compound  space group  theory  wire-grid extinction ratio at 248 nm [dB]  wire-grid transmittance at 248 nm [%]
Th4SbTe3  P4/mmm  Meep, on r2SCAN+rVV10  34.9  45
PtSbS  P213  Meep, on r2SCAN  32.4  45